Simulation summary

Fe₂As in P4/nmm
functional: vdW-DF-cx
μ_spin(Fe): 2.07 Bohr magnetons
lab value: ordered moment 1.28 μB (Cu2Sb type, for Fe, M(I) site)

kieserite-type FeSO₄·H₂O
functional: AM05
μ_spin(Fe): 3.33 Bohr magnetons